We ran PBE on Ge2 N8 Si3 Sn1 (space group Pm) and found that its E_f is -0.38 eV atom⁻¹.

When Ge1 Li4 P4 Si1 (space group Amm2) is calculated with PBEsol, the density of states within about 0.2 eV of the Fermi energy is 0.208 states/eV per atom.

We ran r2SCAN+rVV10 on titanium dichloride (space group P-3m1) and found that its net magnetization is 0.66 μB/atom.

When C1 Ge5 Sn2 (space group P3m1) is calculated with GFN1-xTB (tight binding), the average volume per atom is 22.8 A^3/atom.